formula; symmetry; method; ΔHf [eV per atom]
MgInZrN3; C2/m; r²SCAN; -1.00